Computed values

Ni2GeO4 (space group Fd-3m), Au substituting for Ge, 1 in 4 / r2SCAN (remark: doubtful) / net magnetic moment of the simulation cell (spin only) 13 Bohr magnetons / largest local spin magnetic moment μ_spin 1.569 Bohr magnetons
AgScSrSSe2 (space group #63), neutral Se on the Ag site, 36-atom cell / r2SCAN / net magnetic moment of the simulation cell (spin only) 0.998 Bohr magnetons / largest local spin magnetic moment μ_spin 0.186 Bohr magnetons
rhombohedral CuScO2, substitutional As on the Cu site, 1 in 7 / Hartree-Fock / net magnetic moment of the simulation cell (spin only) 2 Bohr magnetons
barium ruthenium indium oxide (Ba2RuInO6) (space group #225), substitutional P on the O site, 1 in 18 / r2SCAN (remark: not the ground state) / net magnetic moment of the simulation cell (spin only) 8 Bohr magnetons / largest local spin magnetic moment μ_spin 1.734 Bohr magnetons
Sn2Pb2SSe3 (space group #99), substitutional Bi on the Se site (site 2 of 3), 1 in 12 / mBJ (remark: doubtful) / net magnetic moment of the simulation cell (spin only) 0.338 Bohr magnetons / largest local spin magnetic moment μ_spin 0.092 Bohr magnetons
cubic magnesium silicide, substitutional Se on the Si site, 1 in 16 / PBEsol (remark: doubtful) / net magnetic moment of the simulation cell (spin only) 0.480 Bohr magnetons / largest local spin magnetic moment μ_spin 0.009 Bohr magnetons
gamma-silicon nitride (space group #227), substitutional Rh on the Si site (4-fold site), 4.17% Rh / r2SCAN / net magnetic moment of the simulation cell (spin only) 1 Bohr magnetons / largest local spin magnetic moment μ_spin 0.532 Bohr magnetons
MgCu2SiS4 (space group Pmn21), W substituting for Cu, 1 in 8 / optB88-vdW / net magnetic moment of the simulation cell (spin only) 1 Bohr magnetons / largest local spin magnetic moment μ_spin 0.677 Bohr magnetons
rhombohedral BiFeO3 (space group R3c), Ta substituting for Bi, 1 in 8 / PBEsol (remark: doubtful) / net magnetic moment of the simulation cell (spin only) 0.498 Bohr magnetons / largest local spin magnetic moment μ_spin 3.497 Bohr magnetons
C2NH8Br (space group P21/m), Ge substituting for N, 1 in 4 / optB88-vdW (remark: doubtful: the moment doesn't fit the electron count, so bands are partly filled on this k-mesh) / net magnetic moment of the simulation cell (spin only) 0.875 Bohr magnetons / largest local spin magnetic moment μ_spin 0.187 Bohr magnetons
cesium manganese bromide (CsMnBr3) (space group #194), neutral vacant Mn site, 30-atom cell / N12 (remark: not the ground state) / net magnetic moment of the simulation cell (spin only) 23 Bohr magnetons / largest local spin magnetic moment μ_spin 4.311 Bohr magnetons
strontium iridium oxide (Sr4IrO6) (space group #167), substitutional Mn on the Ir site, 1 in 4 / r2SCAN / net magnetic moment of the simulation cell (spin only) 6 Bohr magnetons / largest local spin magnetic moment μ_spin 2.682 Bohr magnetons
Be2Zn3S3Se2 (space group R3m), neutral Zn vacancy (next to 3 S and 1 Se), 70-atom cell / r²SCAN+rVV10 (remark: doubtful: the moment doesn't fit the electron count, so bands are partly filled on this k-mesh) / net magnetic moment of the simulation cell (spin only) 1 Bohr magnetons / largest local spin magnetic moment μ_spin 0.082 Bohr magnetons
LaCa4B3O10 (space group #8), substitutional Cl on the O site (site 2 of 6), 1 in 20 / SCAN+rVV10 / net magnetic moment of the simulation cell (spin only) 1 Bohr magnetons / largest local spin magnetic moment μ_spin 0.235 Bohr magnetons
magnesium manganese selenide (Mg2MnSe3) (space group #8), neutral vacant Mn site, 30-atom cell / PBEsol (remark: not the ground state; doubtful: it relaxed to a cell whose proportions differ from the given one's by over 8%) / net magnetic moment of the simulation cell (spin only) 18 Bohr magnetons / largest local spin magnetic moment μ_spin 3.994 Bohr magnetons
vanadium platinum selenide (VPt2Se6) (space group #162), substitutional In on the Pt site, 16.7% In / HSE06+D3(BJ) / net magnetic moment of the simulation cell (spin only) 5.109 Bohr magnetons / largest local spin magnetic moment μ_spin 1.847 Bohr magnetons
molybdenum ruthenium nitride (Mo3RuN4) (space group #187), substitutional Mn on the Mo site (site 4 of 4), 5.56% Mn / HSE06 (remark: doubtful) / net magnetic moment of the simulation cell (spin only) 12.63 Bohr magnetons
Cu3Li12Se2Br13 (space group #8), far pair / r2SCAN (remark: doubtful: the moment doesn't fit the electron count, so bands are partly filled on this k-mesh) / net magnetic moment of the simulation cell (spin only) 0.995 Bohr magnetons / largest local spin magnetic moment μ_spin 0.482 Bohr magnetons
tetragonal tungsten(VI) oxide (space group #130), substitutional Co on the W site, 1 in 8 / PBEsol / net magnetic moment of the simulation cell (spin only) 3 Bohr magnetons / largest local spin magnetic moment μ_spin 1.103 Bohr magnetons
barium indium vanadium fluoride (BaInVF6) (space group #156), neutral Cu at an interstitial site, 27-atom cell / WC / net magnetic moment of the simulation cell (spin only) 7 Bohr magnetons / largest local spin magnetic moment μ_spin 2.109 Bohr magnetons
Al6C3N2 (space group #166), substitutional Nb on the Al site (next to 1 N), 1 in 24 / LDA (remark: doubtful: the moment doesn't fit the electron count, so bands are partly filled on this k-mesh) / net magnetic moment of the simulation cell (spin only) 0.735 Bohr magnetons / largest local spin magnetic moment μ_spin 0.335 Bohr magnetons
osmium thallium oxide (OsTlO3) (space group #148), neutral vacant O site, 40-atom cell / rMS-RPBEl / net magnetic moment of the simulation cell (spin only) 3.996 Bohr magnetons / largest local spin magnetic moment μ_spin 1.247 Bohr magnetons
SnZnCu2Se2Te2 (space group #42), substitutional Co on the Cu site, 1 in 8 / HSE06 / net magnetic moment of the simulation cell (spin only) 2.015 Bohr magnetons / largest local spin magnetic moment μ_spin 1.939 Bohr magnetons
KGeTaS5 (space group #2), substitutional Mo on the Ta site, 1 in 6 / PBEsol (remark: doubtful) / net magnetic moment of the simulation cell (spin only) 0.497 Bohr magnetons / largest local spin magnetic moment μ_spin 0.207 Bohr magnetons